First-principles data

crystal	symmetry	case	theory	remark	result
Cu (copper)	No. 225	Co_Cu + B_i defect complex, 108-site supercell, 3.06 Å apart, sharing 3 host neighbours, B beside 6 Cu	r²SCAN	not checked against measurements; the lone B has another site of nearly the same energy; a lower filling of the d orbitals may be missing	pair binding energy (positive when binding is favorable) -0.001 eV
Mo (molybdenum)	No. 229	Cl_Mo + H_i defect complex, 108-site supercell	r²SCAN	not checked against measurements	E_b of the most stable configuration found (E_b > 0 for attraction) 0.663 eV